Simulation summary

Ag2PO4 [I4/mmm]; r2SCAN; quadrupole coupling size (O): 5.01 MHz; highest NQR line (O): 1.35 MHz
monoclinic RuNi2CoLa8 [P2/m]; r2SCAN; quadrupole coupling size (Ni): 30.8 MHz; highest NQR line (Ni): 16.1 MHz; field gradient Vzz (Ru): 7.70 ×10²¹ V/m²; field gradient's asymmetry (Ru): 0.70; quadrupole coupling size (Ru): 85.6 MHz; highest NQR line (Ru): 23.8 MHz
triclinic XeF2N2O4 [P-1]; r2SCAN+rVV10; quadrupole coupling size (N): 1.46 MHz; highest NQR line (N): 1.20 MHz; field gradient Vzz (F): 23.4 ×10²¹ V/m²; field gradient's asymmetry (F): 0.01
SrCaCuF6 [C2/c]; r2SCAN+U; quadrupole coupling size (Ca): 2.44 MHz; highest NQR line (Ca): 0.517 MHz; field gradient Vzz (Cu): 29.8 ×10²¹ V/m²; field gradient's asymmetry (Cu): 0.04; quadrupole coupling size (Cu): 159 MHz; highest NQR line (Cu): 79.4 MHz
C8H13ClN2O4Pd [P21/m]; r2SCAN+rVV10; quadrupole coupling size (Cl): 0.422 MHz; highest NQR line (Cl): 0.212 MHz
orthorhombic C8H13NO5S [Cmc21]; r2SCAN+rVV10; quadrupole coupling size (S): 31.7 MHz; highest NQR line (S): 16.1 MHz
triclinic C17H16ClNO2 [P-1]; r2SCAN+rVV10; quadrupole coupling size (Cl): 69.0 MHz; highest NQR line (Cl): 34.6 MHz
orthorhombic Cd2KRbCl6 [Cmcm]; r2SCAN+rVV10; quadrupole coupling size (K): 2.01 MHz; highest NQR line (K): 1.01 MHz; field gradient Vzz (Cd): -11.3 ×10²¹ V/m²; field gradient's asymmetry (Cd): 0.99
monoclinic Bi2In2Cs2O [C2/m]; r2SCAN+rVV10; quadrupole coupling size (In): 56.0 MHz; highest NQR line (In): 9.33 MHz; field gradient Vzz (Bi): -19.2 ×10²¹ V/m²; field gradient's asymmetry (Bi): 0.97; quadrupole coupling size (Bi): 196 MHz; highest NQR line (Bi): 30.0 MHz
Ni14GaAl [P4/mmm]; r2SCAN; quadrupole coupling size (Al): 0.480 MHz; highest NQR line (Al): 0.144 MHz
tetragonal Ni14VMg [P4/mmm]; r2SCAN; quadrupole coupling size (V): 1.12 MHz; highest NQR line (V): 0.240 MHz
orthorhombic Rh3Fe2Y2B4 [Fmmm]; r2SCAN; quadrupole coupling size (B): 0.716 MHz; highest NQR line (B): 0.388 MHz
NaCaBe2(BO3)2F [Cc]; r2SCAN; quadrupole coupling size (Ca): 3.09 MHz; highest NQR line (Ca): 0.658 MHz; field gradient Vzz (F): 7.74 ×10²¹ V/m²; field gradient's asymmetry (F): 0.02
MgPdIn2 [Cmcm]; r2SCAN; quadrupole coupling size (Pd): 58.8 MHz; highest NQR line (Pd): 15.8 MHz; field gradient Vzz (In): -7.88 ×10²¹ V/m²; field gradient's asymmetry (In): 0.25; quadrupole coupling size (In): 147 MHz; highest NQR line (In): 24.4 MHz
tetragonal CdSiN2 [I-42d]; r2SCAN; quadrupole coupling size (N): 0.645 MHz; highest NQR line (N): 0.552 MHz
hexagonal Bi2FeHf3Sc3 [P-62m]; r2SCAN; quadrupole coupling size (Bi): 10.7 MHz; highest NQR line (Bi): 1.78 MHz
orthorhombic CuCsF5 [Immm]; r2SCAN; quadrupole coupling size (Cu): 25.9 MHz; highest NQR line (Cu): 13.0 MHz
orthorhombic Ga2Zr [Imma]; r2SCAN; quadrupole coupling size (Ga): 23.7 MHz; highest NQR line (Ga): 11.8 MHz
monoclinic GaAuSr2N [P21/m]; r2SCAN; quadrupole coupling size (N): 0.384 MHz; highest NQR line (N): 0.334 MHz
Pd2Pt2Cu [Immm]; r2SCAN; quadrupole coupling size (Cu): 4.37 MHz; highest NQR line (Cu): 2.44 MHz
tetragonal In3Zn4MgLa2 [P-4m2]; r2SCAN; quadrupole coupling size (Mg): 4.50 MHz; highest NQR line (Mg): 1.35 MHz
tetragonal NiRb3O2 [P42/mnm]; r2SCAN+rVV10; quadrupole coupling size (O): 2.63 MHz; highest NQR line (O): 0.775 MHz
orthorhombic C2H9GeNO [Pnma]; r2SCAN+rVV10; quadrupole coupling size (O): 13.0 MHz; highest NQR line (O): 3.61 MHz
cubic PdSb3 [Im-3]; r2SCAN+rVV10; quadrupole coupling size (Sb): 105 MHz; highest NQR line (Sb): 28.6 MHz